First-principles data

formula & case & method & result \\
\hline
SiCl$_4$/monolayer MoSe$_2$, freestanding & molecularly adsorbed at 0.66 per nm² & r2SCAN+rVV10 & surface distortion energy 0.00 eV; adsorbate distortion energy 0.00 eV; interaction energy of the strained adsorbate and surface in the distortion/interaction analysis -0.38 eV; non-local van der Waals contribution to the adsorption energy -0.30 eV; adsorption ΔZPE 0.01 eV; highest harmonic ν̃ of the adsorbate 614 cm⁻¹ \\
gaseous SiF3(NHtBu)⁺ & doublet, cation of: (tert-butylamino)trifluorosilane & ωB97X-D3(BJ) & Hirshfeld charge on Si 0.72 e; net charge on each F atom from Hirshfeld population analysis -0.14 e; Hirshfeld charge on the tert-butylamido ligand 0.69 e; Hirshfeld spin population on the Si atom 0.05; Hirshfeld N$_α$ − N$_β$ for each F atom 0.00; Hirshfeld spin population on the tert-butylamido ligand 0.93 \\
unpassivated Mo(110) surface & reaction MoCl3* → MoCl2* + Cl* (further dissociation; following MoCl5 → MoCl4* + Cl* and then MoCl4* → MoCl3* + Cl*; the grafted Mo is bonded to three Mo of the surface), periodic surface cell, 1.12 nm² & r2SCAN+rVV10 & ZPVE correction to the activation barrier -0.02 eV; ZPE(final state) − ZPE(initial state) 0.00 eV \\
reactant complex (RC) of the oxidative addition PtCl2(CO)2(g) + CH3CH2I(g) → Pt(C2H5)Cl2I(CO)2(g) & singlet & ωB97X-D3(BJ) & C–I distance (bond broken in the reaction) 2.14 Å; carbon-iodine bond order from Mayer analysis for the bond that the reaction breaks 1.01; r_Pt–C (bond formed during the reaction) 3.82 Å; Pt-C MBO (bond formed on reaction) 0.00; r_Pt–I (bond formed during the reaction) 3.51 Å; Pt-I MBO (bond formed on reaction) 0.12 \\